Crystal & Symmetry & Method & Volume [Å3/atom] \\
\hline
C3 Hf1 O2 Zr5 & Cm & MACE-MPA-0 (machine-learned potential) & 13.8 \\